First-principles data

## SiC(100) [F$\bar{4}$3m] with a Bi$_{12}$GeO$_{20}$(100) overlayer
r2SCAN+rVV10 with HSE06 band edges results
valence offset (film less substrate): -1.34 eV

## 4H SiC(11$\bar{2}$0) with a HfO$_{2}$(010) [Pbca] overlayer
r2SCAN+rVV10 with HSE06 band edges results
valence offset (film less substrate): -2.90 eV
conduction offset (film less substrate): -0.04 eV

## ZnSe(110) with a ZnSnP$_{2}$(110) overlayer
r2SCAN+rVV10 with HSE06 band edges results
remark: not checked against measurements
valence offset (film less substrate): 0.54 eV
conduction offset (film less substrate): -0.09 eV

## InGaP$_{2}$(112) [zincblende (110)] with an AlGaAs$_{2}$(112) [zincblende (110)] overlayer, coincidence cell 2
r2SCAN+rVV10 with HSE06 band edges results
remark: not checked against measurements
valence offset (film less substrate): 0.15 eV
conduction offset (film less substrate): 0.11 eV